Task: estimate the r2SCAN on HSE06 geometries result for a C atom occupying a Si lattice site neighboring a Mg atom occupying a Si lattice site in α-quartz silica (charge -1, spin 1/2, about C1 symmetry, nucleus: C with 3 O at 1.21 to 1.32 Å, part of the defect, 2.55 Å from the atom with the most spin) (remark: in a test radical the isotropic part was over 25% off the all-electron value).
Answer: isotropic ¹³C hyperfine coupling a -0.26 MHz and axial ¹³C hyperfine coupling b (A∥ = a + 2b) 0.91 MHz

Task: estimate the r2SCAN on HSE06 geometries result for a Cl substitutional in cubic carbon (space group No. 227) (charge 0, spin 3/2, about C2v symmetry, nucleus: C with 4 C at 1.51 to 1.58 Å, 3.2 Å from the atom with the most spin, mean of 4 alike) (remark: the ground state is unsure; in a test radical the isotropic part was over 25% off the all-electron value).
Answer: isotropic ¹³C hyperfine coupling a 8.37 MHz and axial ¹³C hyperfine coupling b (A∥ = a + 2b) 0.42 MHz

Q: What does r2SCAN on HSE06 geometries give for B on C's site in 3C-SiC (space group F-43m) (3C polytype, charge +1, spin 1, about C3v symmetry, nucleus: C with 4 Si at 1.87 to 1.89 Å, 3.08 Å from the atom with the most spin, mean of 3 alike) (remark: the ground state is unsure; in a test radical the isotropic part was over 25% off the all-electron value)?
A: The isotropic ¹³C hyperfine coupling a is 2.42 MHz and the axial ¹³C hyperfine coupling b (A∥ = a + 2b) is 1.68 MHz.

Task: estimate the DD-PBE0 on HSE06 geometries result for a C atom occupying a N lattice site neighboring a missing N atom in beta-silicon nitride (charge -1, spin 1/2, on the N site with 3 Si at a mean 1.73 Å and the N site with 3 Si at a mean 1.74 Å, about Cs symmetry, nucleus: C with 3 Si at 1.78 Å, part of the defect, 2.87 Å from the atom with the most spin).
Answer: isotropic ¹³C hyperfine coupling a -1.38 MHz, axial ¹³C hyperfine coupling b (A∥ = a + 2b) 0.80 MHz and net spin on the atom (in its Voronoi cell) 0.007 electrons

Q: What does PBEsol on HSE06 geometries give for a C atom occupying a N lattice site neighboring a C atom occupying a N lattice site in orthorhombic disilicon dinitride oxide (space group No. 36) (charge +1, spin 1/2, about C1 symmetry, nucleus: C with 3 Si at 1.82 to 1.87 Å, part of the defect and with the most spin) (remark: this charge is never the stable one)?
A: The isotropic ¹³C hyperfine coupling a is 38.9 MHz, the axial ¹³C hyperfine coupling b (A∥ = a + 2b) is 48.2 MHz and the net spin on the atom (in its Voronoi cell) is 0.559 electrons.